Simulation summary

the rhombohedral MgAl3 (10-11) surface [R-3m] was studied in DFT (PBEsol), where its surface formation energy equals 0.91 J m⁻². the tetragonal Ti2ReB2 (211) surface [P4/mbm] was studied in r2SCAN meta-GGA, where its surface formation energy equals 3.47 J m⁻². Within r2SCAN meta-GGA, the (110) surface of CaGaTiN3 [Cc] (remark: may be polar) is found to have a surface formation energy of 1.50 J m⁻². Within r2SCAN meta-GGA, the cubic Mn7Co (310) surface [Im-3m] is found to have a surface formation energy of 1.81 J m⁻². The (210) surface of CaMnB4 [P4/mmm] was studied in r2SCAN meta-GGA, where its surface formation energy equals 1.90 J m⁻². the triclinic CsW2(NO2)F14 (111) surface [P-1] was studied in r2SCAN+rVV10 (remark: perhaps lowered by a distortion), where its surface formation energy equals 0.92 J m⁻². Within r2SCAN meta-GGA, the monoclinic Sc4Ga4Ti7GeNb4Sb4O48 (110) surface [Cm] is found to have a surface formation energy of 1.11 J m⁻². The (001) surface of VTcN4H4 [Pbcm] was studied in r2SCAN+rVV10, where its surface formation energy equals 0.23 J m⁻². The (01-11) surface of Sc2O2Te [P-3m1] was studied in r2SCAN meta-GGA, where its surface formation energy equals 0.39 J m⁻². The (111) surface of LiScRhSb [F-43m] was studied in DFT (PBEsol) (remark: may be polar), where its surface formation energy equals 1.34 J m⁻². the hexagonal KSnSb (0001) surface [P63mc] was studied in r2SCAN+rVV10 (remark: may be polar), where its surface formation energy equals 0.68 J m⁻². A (210) slab of orthorhombic WO3 (tungsten(VI) oxide) [P212121] was studied in r2SCAN meta-GGA (remark: perhaps lowered by a distortion), where its surface formation energy equals 0.50 J m⁻². Within r2SCAN+rVV10, the orthorhombic Ta3C (103) surface [Immm] is found to have a surface formation energy of 2.94 J m⁻². Within r2SCAN meta-GGA, the tetragonal NdCuSb2 (112) surface [P4/nmm] is found to have a surface formation energy of 0.81 J m⁻². The (011) surface of Sc6Ni18Ge11 [Immm] (another cut, no spin) was studied in r2SCAN meta-GGA, where its surface formation energy equals 1.76 J m⁻². the orthorhombic Re2RuB6 (100) surface [Cmcm] was studied in r2SCAN meta-GGA, where its surface formation energy equals 3.51 J m⁻². the trigonal Sr2SF2 (0001) surface [P-3m1] was studied in r2SCAN meta-GGA, where its surface formation energy equals 0.46 J m⁻². Within r2SCAN+rVV10, the trigonal TlSb2O6 (0001) surface [P-31m] is found to have a surface formation energy of 0.13 J m⁻². the monoclinic PtSiS3 (001) surface [C2/m] was studied in r2SCAN+rVV10, where its surface formation energy equals 0.15 J m⁻². Within r2SCAN meta-GGA, the (01-12) surface of Li2Ca2Cu3Zn12 [R-3m] is found to have a surface formation energy of 1.15 J m⁻². Within r2SCAN meta-GGA, the tetragonal Pb2FeRuO6 (001) surface [I4mm] (remark: may be polar) is found to have a surface formation energy of 0.99 J m⁻². Within r2SCAN+rVV10, the (010) surface of NaInSb4 [F222] (remark: may be polar) is found to have a surface formation energy of 0.42 J m⁻². Within r2SCAN meta-GGA, the (111) surface of SrLaC4 [P2/c] is found to have a surface formation energy of 0.59 J m⁻². Within r2SCAN+rVV10, the monoclinic RbInSb4 (11-2) surface [C2] (remark: may be polar) is found to have a surface formation energy of 0.38 J m⁻². Within r2SCAN+rVV10, the monoclinic TiWO4 (31-1) surface [C2/m] (remark: perhaps lowered by a distortion) is found to have a surface formation energy of 1.68 J m⁻². Within r2SCAN meta-GGA, the tetragonal Cs4Al3Ti4BO16 (112) surface [I-42m] is found to have a surface formation energy of 0.82 J m⁻². Within DFT (PBEsol), the cubic Sr2C3 (310) surface [I-43d] is found to have a surface formation energy of 0.71 J m⁻². the monoclinic CsTl3Sn4S6 (22-1) surface [P21] was studied in r2SCAN+rVV10, where its surface formation energy equals 0.35 J m⁻². Within r2SCAN meta-GGA, the (20-1) surface of Bi2GaO5 [C2/c] is found to have a surface formation energy of 0.56 J m⁻². The (121) surface of SnWO4 [Pnna] was studied in r2SCAN+U, where its surface formation energy equals 0.41 J m⁻². Within r2SCAN meta-GGA, a (311) slab of cubic CuS (copper monosulfide) [F-43m] is found to have a surface formation energy of 0.62 J m⁻². Within r2SCAN meta-GGA, the tetragonal Ga4SiTe4 (210) surface [I-4] is found to have a surface formation energy of 0.51 J m⁻².